Calculated properties

- amorphous SiO<sub>2</sub> with 4.1 OH per 100 Å² of surface, reaction Ru(tmm)(CO)3 → Ru(tmm)(CO)2* + CO (Ru(tmm)(CO)3 = tricarbonyl(trimethylenemethane)ruthenium) at a full inhibitor layer of octylphosphonic acid (bound by OctPO3H2 + OH* → PC8H18O3* + H2O; 4.1 per nm²), 1.45 nm² cell, gas at 10 Pa: transition-state theory on rev-vdW-DF2//r2SCAN+rVV10 (remark: not checked against measurements; from a constrained structure, not a true saddle; one patch of a glass that a learned potential made; the final products' energy is unknown; the slab has a lower form; with estimated vibrations) base-10 logarithm of the per-site net rate in s⁻¹ at 150 °C, assuming no competing reactions -74.8, base-10 logarithm of the per-site net rate in s⁻¹ at 250 °C, assuming no competing reactions -60.9, base-10 logarithm of the per-site net rate in s⁻¹ at 350 °C, assuming no competing reactions -51.4
- clean (110) surface of tungsten, reaction [C4H9S]* + Si2Cl6 → Cl* + [C4H9S]Si(SiCl3)Cl2 at a full inhibitor layer of butanethiol (bound by BuSH → C4H9S* + ½ H2; 6.1 per nm²), 1.48 nm² cell, gas at 10 Pa: transition-state theory on optB88-vdW//r2SCAN+rVV10 (remark: not checked against measurements; an inhibitor lifts off the surface, over an unknown barrier; from a constrained structure, not a true saddle; the final products' energy is unknown; with estimated vibrations) base-10 logarithm of the per-site net rate in s⁻¹ at 250 °C, assuming no competing reactions -30.0, base-10 logarithm of the per-site net rate in s⁻¹ at 400 °C, assuming no competing reactions -23.5, base-10 logarithm of the per-site net rate in s⁻¹ at 550 °C, assuming no competing reactions -19.3
- amorphous HfO<sub>2</sub> with 6.7 OH per 100 Å² of surface, reaction O-H* + Hf(NMe2)4 → O-Hf(NMe2)3* + HNMe2 (Hf(NMe2)4 = tetrakis(dimethylamido)hafnium) at a full inhibitor layer of (dimethylamino)dimethyl(3,3,3-trifluoropropyl)silane (bound by SiMe2(C2H4CF3)(NMe2) + H* → SiC5H10F3* + C2H7N; 1.7 per nm²), 1.19 nm² cell, gas at 10 Pa: transition-state theory on optB88-vdW//r2SCAN+rVV10 (remark: not checked against measurements; a surface atom is drawn up, over an unknown barrier; from a constrained structure, not a true saddle; one patch of a glass that a learned potential made; the top may be a constrained point on the way into the layer; with estimated vibrations) base-10 logarithm of the per-site net rate in s⁻¹ at 150 °C, assuming no competing reactions -5.5, base-10 logarithm of the per-site net rate in s⁻¹ at 250 °C, assuming no competing reactions -5.6, base-10 logarithm of the per-site net rate in s⁻¹ at 350 °C, assuming no competing reactions -5.6
- TiN(111), with a full layer of O in the places of the next N, and H on one O in three, carrying the product of O-H* + MoF6 → O-MoF5* + HF, reaction MoF5* + H2 → MoHF4* + HF, 0.93 nm² cell, gas at 10 Pa: transition-state theory on rev-vdW-DF2//r2SCAN+rVV10 (remark: not checked against measurements) base-10 logarithm of the per-site net rate in s⁻¹ at 150 °C, assuming no competing reactions -15.5, base-10 logarithm of the per-site net rate in s⁻¹ at 250 °C, assuming no competing reactions -12.1, base-10 logarithm of the per-site net rate in s⁻¹ at 350 °C, assuming no competing reactions -9.8, base-10 logarithm of the per-site net rate in s⁻¹ at 450 °C, assuming no competing reactions -8.2
- amorphous Al<sub>2</sub>O<sub>3</sub> with 7.2 OH per 100 Å² of surface, reaction O-H* + MoCl5 → O-MoCl4* + HCl at a full inhibitor layer of acetylacetone (enol) (bound by Hacac + OH* → C5H7O2* + H2O; 3.6 per nm²), less one molecule per cell,, 1.11 nm² cell, gas at 10 Pa: transition-state theory on HSE06-D3(BJ)//r2SCAN+rVV10 (remark: not checked against measurements; a product has no bond to the surface, and might desorb; a surface atom is drawn up, over an unknown barrier; from a constrained structure, not a true saddle; one patch of a glass that a learned potential made; the slab has a lower form; the top may be a constrained point on the way into the layer; with estimated vibrations) base-10 logarithm of the per-site net rate in s⁻¹ at 250 °C, assuming no competing reactions 2.5, base-10 logarithm of the per-site net rate in s⁻¹ at 400 °C, assuming no competing reactions 1.8, base-10 logarithm of the per-site net rate in s⁻¹ at 550 °C, assuming no competing reactions 1.3
- Si0.5Ge0.5(100)-(2×1), with one Cl on each dimer atom, reaction SiH3Cl → SiH3* + Cl* (opening one of the surface's Si-Ge bonds), 1.22 nm² cell, gas at 10 Pa: transition-state theory on r2SCAN+rVV10 (remark: this method missed its lab check on sticking probabilities; a lower path may exist; one random arrangement of the alloy; the product can fall back, so it assumes a further step that takes 1 s; with estimated vibrations) base-10 logarithm of the per-site net rate in s⁻¹ at 150 °C, assuming no competing reactions -27.1, base-10 logarithm of the per-site net rate in s⁻¹ at 250 °C, assuming no competing reactions -24.2, base-10 logarithm of the per-site net rate in s⁻¹ at 350 °C, assuming no competing reactions -22.4, base-10 logarithm of the per-site net rate in s⁻¹ at 450 °C, assuming no competing reactions -21.1
- silicon (100)-(2×1) surface in which every dimer carries one NH<sub>2</sub> group and one hydrogen atom (NH<sub>2</sub> always on the same side of the row), reaction [C4H9S]* + HfCl4 → Cl* + [C4H9S]HfCl3 at a full inhibitor layer of butanethiol (bound by BuSH + NH2* → C4H9S* + NH3; 3.4 per nm²), 1.18 nm² cell, gas at 10 Pa: transition-state theory on rev-vdW-DF2//r2SCAN+rVV10 (remark: not checked against measurements; an unconfirmed saddle; the separated products may be too high; with estimated vibrations) base-10 logarithm of the per-site net rate in s⁻¹ at 150 °C, assuming no competing reactions -7.2, base-10 logarithm of the per-site net rate in s⁻¹ at 250 °C, assuming no competing reactions -5.9, base-10 logarithm of the per-site net rate in s⁻¹ at 350 °C, assuming no competing reactions -4.9
- clean (0001) surface of ruthenium, reaction [C4H9S]* + Si(OH)(OtBu)3 → OH* + [C4H9S]Si(OtBu)3 (Si(OH)(OtBu)3 = tris(tert-butoxy)(hydroxy)silane) at a full inhibitor layer of butanethiol (bound by BuSH → C4H9S* + ½ H2; 5.7 per nm²), 1.57 nm² cell, gas at 10 Pa: transition-state theory on r2SCAN+rVV10 (remark: not checked against measurements; a surface atom is drawn up, over an unknown barrier; an inhibitor lifts off the surface, over an unknown barrier; from a constrained structure, not a true saddle; its electronic state is in doubt; the final products' energy is unknown; with estimated vibrations) base-10 logarithm of the per-site net rate in s⁻¹ at 150 °C, assuming no competing reactions -92.0, base-10 logarithm of the per-site net rate in s⁻¹ at 250 °C, assuming no competing reactions -74.8, base-10 logarithm of the per-site net rate in s⁻¹ at 350 °C, assuming no competing reactions -63.2
- bare Cu(111), reaction Ru(tmm)(CO)3 → Ru(tmm)(CO)2* + CO* (Ru(tmm)(CO)3 = tricarbonyl(trimethylenemethane)ruthenium) at a full inhibitor layer of isopropanol (bound by iPrOH → C3H7O* + ½ H2; 3.4 per nm²), less one molecule per cell,, 1.48 nm² cell, gas at 10 Pa: transition-state theory on rev-vdW-DF2//r2SCAN+rVV10 (remark: not checked against measurements; from a constrained structure, not a true saddle; the inhibitors move aside, over an unknown barrier; the product can fall back, so it assumes a further step that takes 1 s; the top may be a constrained point on the way into the layer; with estimated vibrations) base-10 logarithm of the per-site net rate in s⁻¹ at 150 °C, assuming no competing reactions -9.8, base-10 logarithm of the per-site net rate in s⁻¹ at 250 °C, assuming no competing reactions -10.5, base-10 logarithm of the per-site net rate in s⁻¹ at 350 °C, assuming no competing reactions -10.9
- amorphous MoO3 with 4.1 OH per nm² (a model of molybdenum's native oxide), carrying the product of Mo(MeCp)(CO)2(NO) → Mo(MeCp)(CO)(NO)* + CO, reaction Mo(MeCp)(CO)(NO)* + H2 → MoH(MeCp)(CO)(NO)* + H* (with that H on an atom that held the fragment, with further changes of bonds), 1.46 nm² cell, gas at 10 Pa: transition-state theory on HSE06-D3(BJ)//r2SCAN+rVV10 (remark: not checked against measurements; a spin crossing wasn't calculated; its electronic state is in doubt; one patch of a glass that a learned potential made; other bonds change too; the precursor's own reaction is doubtful; the product can fall back, so it assumes a further step that takes 1 s) base-10 logarithm of the per-site net rate in s⁻¹ at 150 °C, assuming no competing reactions -8.7, base-10 logarithm of the per-site net rate in s⁻¹ at 250 °C, assuming no competing reactions -6.5, base-10 logarithm of the per-site net rate in s⁻¹ at 350 °C, assuming no competing reactions -5.3, base-10 logarithm of the per-site net rate in s⁻¹ at 450 °C, assuming no competing reactions -5.8
- clean (110) surface of molybdenum, reaction Mo(CO)6 → Mo(CO)6* (between the inhibitors) at a full inhibitor layer of iodoethane (bound by EtI → C2H5* + I*; 2.6 per nm²), 1.54 nm² cell, gas at 10 Pa: transition-state theory on r2SCAN+rVV10 (remark: not checked against measurements; from a constrained structure, not a true saddle; the inhibitors move aside, over an unknown barrier; the top is only an upper limit; the top may be a constrained point on the way into the layer; with estimated vibrations) base-10 logarithm of the per-site net rate in s⁻¹ at 150 °C, assuming no competing reactions 1.8, base-10 logarithm of the per-site net rate in s⁻¹ at 250 °C, assuming no competing reactions 0.8, base-10 logarithm of the per-site net rate in s⁻¹ at 350 °C, assuming no competing reactions 0.2
- amorphous Si<sub>2</sub>N<sub>2</sub>O surface terminated with 1.7 NH<sub>2</sub>, 3.4 OH and 3.4 NH groups per nm², reaction O-[C3H9Si]* + Hf(NMe2)4 → O-Hf(NMe2)3* + [C3H9Si]NMe2 (Hf(NMe2)4 = tetrakis(dimethylamido)hafnium) at a full inhibitor layer of (dimethylamino)trimethylsilane (bound by SiMe3(NMe2) + H* → SiC3H9* + C2H7N; 2.5 per nm²), 1.18 nm² cell, gas at 10 Pa: transition-state theory on rev-vdW-DF2//r2SCAN+rVV10 (remark: not checked against measurements; an unconfirmed saddle; its edge-sharing tetrahedra may be unusually reactive; one patch of a glass that a learned potential made; the slab has a lower form; with estimated vibrations) base-10 logarithm of the per-site net rate in s⁻¹ at 150 °C, assuming no competing reactions -36.2, base-10 logarithm of the per-site net rate in s⁻¹ at 250 °C, assuming no competing reactions -31.0, base-10 logarithm of the per-site net rate in s⁻¹ at 350 °C, assuming no competing reactions -27.5
- clean (111) surface of platinum, reaction MoCl5 → MoCl4* + Cl* at a full inhibitor layer of pyridine (bound by pyridine → C5H4N* + ½ H2; 4.2 per nm²), less one molecule per cell,, 1.67 nm² cell, gas at 10 Pa: transition-state theory on r2SCAN+rVV10 (remark: not checked against measurements; an unconfirmed saddle; the inhibitors move aside, over an unknown barrier; the product can fall back, so it assumes a further step that takes 1 s; with estimated vibrations) base-10 logarithm of the per-site net rate in s⁻¹ at 250 °C, assuming no competing reactions -0.4, base-10 logarithm of the per-site net rate in s⁻¹ at 400 °C, assuming no competing reactions -0.2, base-10 logarithm of the per-site net rate in s⁻¹ at 550 °C, assuming no competing reactions -0.3
- amorphous TiO2 with 4.1 OH per nm², carrying the product of O-H* + Ru(chd)(CO)3 → O-Ru(CO)3(chd·H)*, reaction Ru(CO)3(chd·H)* + H2 → RuH(CO)3(chd·H)* + H* (with that H on an atom that held the fragment), 1.46 nm² cell, gas at 10 Pa: transition-state theory on r2SCAN+rVV10 (remark: not checked against measurements; one patch of a glass that a learned potential made; the product can fall back, so it assumes a further step that takes 1 s; the saddle may be that of another motion; with estimated vibrations) base-10 logarithm of the per-site net rate in s⁻¹ at 150 °C, assuming no competing reactions -13.3, base-10 logarithm of the per-site net rate in s⁻¹ at 250 °C, assuming no competing reactions -12.8, base-10 logarithm of the per-site net rate in s⁻¹ at 350 °C, assuming no competing reactions -12.5, base-10 logarithm of the per-site net rate in s⁻¹ at 450 °C, assuming no competing reactions -12.3
- clean (0001) surface of cobalt, reaction Ru(EtCp)(NC4H4) → C11H12NRu* + H* (by C-H scission; Ru(EtCp)(NC4H4) = (ethylcyclopentadienyl)(pyrrolyl)ruthenium), 0.84 nm² cell, gas at 10 Pa: transition-state theory on r2SCAN+rVV10 (remark: this method missed its lab check on sticking probabilities; a higher saddle may lie on the way; assumes that the H is carried off; crowded by its periodic images; the adsorbed molecule has a nearly broken bond) base-10 logarithm of the per-site net rate in s⁻¹ at 150 °C, assuming no competing reactions -0.8, base-10 logarithm of the per-site net rate in s⁻¹ at 250 °C, assuming no competing reactions 1.9, base-10 logarithm of the per-site net rate in s⁻¹ at 350 °C, assuming no competing reactions 3.5
- hydroxylated monoclinic ZrO2(-111), with 4.5 bridging OH per nm², carrying the product of O-H* + Ru(dmpd)2 → O-Ru(dmpd)* + Hdmpd, reaction Ru(dmpd)* + H2 → RuH(dmpd)* + H* (with that H on an atom that held the fragment), 1.33 nm² cell, gas at 10 Pa: transition-state theory on ωB97M-V//r2SCAN+rVV10 (remark: not checked against measurements; includes a rearrangement of the surface; the precursor's own reaction is doubtful; the product can fall back, so it assumes a further step that takes 1 s) base-10 logarithm of the per-site net rate in s⁻¹ at 150 °C, assuming no competing reactions -5.3, base-10 logarithm of the per-site net rate in s⁻¹ at 250 °C, assuming no competing reactions -6.3, base-10 logarithm of the per-site net rate in s⁻¹ at 350 °C, assuming no competing reactions -7.0, base-10 logarithm of the per-site net rate in s⁻¹ at 450 °C, assuming no competing reactions -7.5